Calculated properties

KLaNBr (space group R3m), +0.8% biaxial strain in the (11-20) plane / AM05 / energy relative to the unstrained cell 0.767 meV/atom / mean in-plane stress, positive in tension 0.593 GPa
ordered Ge1.5Si1.5N4 (space group C2), +2% biaxial strain in the (010) plane, other dimensions held / SevenNet-l3i5 (machine-learned potential) / energy relative to the unstrained cell 12.12 meV/atom / mean in-plane stress, positive in tension 8.839 GPa
Ti2Ta2Ru5Ni (space group P4mm), -2.4% uniaxial strain along [100] / PET-OMat-S (machine-learned potential) / energy relative to the unstrained cell 6.294 meV/atom / uniaxial stress, positive in tension -5.718 GPa
theta-Al2O3 (space group C2/m), +2.4% uniaxial strain along [001] / rigid-ion Morse (force field) / energy relative to the unstrained cell 2.807 meV/atom / uniaxial stress, positive in tension 3.732 GPa
rutile (TiO2), -2.4% uniaxial strain along [001], other dimensions held / PET-OMat-S (machine-learned potential) / energy relative to the unstrained cell 9.310 meV/atom / uniaxial stress, positive in tension -11.83 GPa
ordered SnS0.2Se0.4Te0.4 (space group Imm2), +2% biaxial strain in the (100) plane / PBE / energy relative to the unstrained cell 4.606 meV/atom / mean in-plane stress, positive in tension 1.158 GPa
delafossite PdCoO2, -0.5% uniaxial strain along [11-20] / PET-OMat-S (machine-learned potential) / energy relative to the unstrained cell 0.218 meV/atom / uniaxial stress, positive in tension -1.240 GPa
ordered Mg0.5Zn0.5F2 (space group Cmmm), -2.25% biaxial strain in the (001) plane / PBE+D4 / energy relative to the unstrained cell 4.918 meV/atom / mean in-plane stress, positive in tension -3.657 GPa
SnCSi2O8 (space group C2), -2.25% biaxial strain in the (001) plane / PBE / energy relative to the unstrained cell 3.120 meV/atom / mean in-plane stress, positive in tension -1.402 GPa
MgZn5O6 (space group P31m), +2% biaxial strain in the (10-10) plane, other dimensions held / PBE / energy relative to the unstrained cell 8.054 meV/atom / mean in-plane stress, positive in tension 5.258 GPa
InGaN2 (space group P3m1), +3% biaxial strain in the (11-20) plane / GFN1-xTB (tight binding) / energy relative to the unstrained cell 13.14 meV/atom / mean in-plane stress, positive in tension 4.580 GPa
beta-Si3N4 (space group P6_3/m), -0.8% biaxial strain in the (10-10) plane / non-SCC DFTB (tight binding) / energy relative to the unstrained cell 2.083 meV/atom / mean in-plane stress, positive in tension -4.008 GPa
GdFePt (space group Imma), -1.2% biaxial strain in the (001) plane / PET-OMat-S (machine-learned potential) / energy relative to the unstrained cell 3.102 meV/atom / mean in-plane stress, positive in tension -2.376 GPa
ordered Mg0.5Cd0.5HfO3 (space group R3), +2.25% shear strain between [0001] and [11-20] / PET-OMAD-S (machine-learned potential) / energy relative to the unstrained cell 0.960 meV/atom / shear stress 1.128 GPa
MgSn2O3, sheet, +4% uniaxial strain along a shortest lattice vector / LDA / energy relative to the unstrained cell 13.95 meV/atom / uniaxial stress, positive in tension 3.156 N/m
Bi2Te3, sheet, +1.5% biaxial strain in its plane / PBE / energy relative to the unstrained cell 2.594 meV/atom / mean in-plane stress, positive in tension 0.936 N/m
CoNiB2 (space group Amm2), +1.5% biaxial strain in the (001) plane / PET-MAD-S 1.6 (machine-learned potential) / energy relative to the unstrained cell 4.555 meV/atom / mean in-plane stress, positive in tension 6.104 GPa
cubic perovskite CsPbF3, -0.75% biaxial strain in the (001) plane / MACE-MPA-0 (machine-learned potential) / energy relative to the unstrained cell 0.755 meV/atom / mean in-plane stress, positive in tension -0.694 GPa
La2ReO5 (space group I4/m), -1.5% uniaxial strain along [110], other dimensions held / PBEsol / energy relative to the unstrained cell 2.679 meV/atom / uniaxial stress, positive in tension -3.495 GPa
vacancy-ordered double perovskite Rb2TeCl6 (space group Fm-3m), -1.2% biaxial strain in the (001) plane / PET-MAD-S 1.6 (machine-learned potential) / energy relative to the unstrained cell 0.689 meV/atom / mean in-plane stress, positive in tension -0.292 GPa
ordered Ba0.5Sr0.25Ca0.25TiO3 (space group I4/mmm), -1% biaxial strain in the (110) plane / rigid-ion Morse (force field) / energy relative to the unstrained cell 2.748 meV/atom / mean in-plane stress, positive in tension -3.639 GPa
HfPtSi2 (space group Pmc21), -3.6% biaxial strain in the (010) plane, other dimensions held / r²SCAN (remark: doubtful) / energy relative to the unstrained cell 43.86 meV/atom
zinc-blende AlAs, -1% biaxial strain in the (001) plane / PBE / energy relative to the unstrained cell 1.637 meV/atom / mean in-plane stress, positive in tension -1.101 GPa
PdAu3 (space group C2/m), +2.4% biaxial strain in the (100) plane, other dimensions held / PBE (remark: doubtful) / energy relative to the unstrained cell 17.05 meV/atom
PdNiGeSi (space group Pm), +5.4% shear strain between [100] and [010] / SevenNet-l3i5 (machine-learned potential) / energy relative to the unstrained cell 5.939 meV/atom / shear stress 2.462 GPa
ordered In0.5Al0.5P (space group P-4m2), +2.4% uniaxial strain along [001], other dimensions held / PBEsol / energy relative to the unstrained cell 4.291 meV/atom / uniaxial stress, positive in tension 2.534 GPa
BiSbTe3, sheet, +1.5% biaxial strain in its plane / r²SCAN / energy relative to the unstrained cell 3.481 meV/atom / mean in-plane stress, positive in tension 1.115 N/m
periclase (MgO), -1.2% biaxial strain in the (111) plane / rigid-ion Morse (force field) / energy relative to the unstrained cell 3.040 meV/atom / mean in-plane stress, positive in tension -4.344 GPa
CuGaSe2 (space group P4/mmm), -1.5% uniaxial strain along [001] / PET-MAD-S 1.6 (machine-learned potential) / energy relative to the unstrained cell 1.370 meV/atom / uniaxial stress, positive in tension -1.645 GPa
zincite (ZnO), +2% uniaxial strain along [11-20] / PET-MAD-S 1.6 (machine-learned potential) / energy relative to the unstrained cell 1.568 meV/atom / uniaxial stress, positive in tension 2.217 GPa
ordered TiSe0.25S1.75, sheet, -1.5% uniaxial strain along a shortest lattice vector / MACE-MPA-0 (machine-learned potential) / energy relative to the unstrained cell 1.993 meV/atom / uniaxial stress, positive in tension -1.245 N/m
SnSiGe2 (space group I-42d), -1% uniaxial strain along [001] / PET-MAD-S 1.6 (machine-learned potential) / energy relative to the unstrained cell 0.528 meV/atom / uniaxial stress, positive in tension -0.676 GPa